Computed values

crystal, space group, method, remark, result, expt.
Fe2B2O5, P-1, revPBE+D3, D3 may have made this false, Fe spin magnetic moment ms 3.38 Bohr magnetons, -
palmierite-type V2Ba3O8, -, r²SCAN, -, unit cell dimension a 5.791 angstrom; cell length c 21.347 angstrom, "a = 5.762, c = 21.29 Å (Sr3(PO4)2 type, single crystal, X-ray diffraction)"